[revPBE] rhombohedral Ag₂Sn (space group R3̄m, #166): volume = 21.6 Å³/atom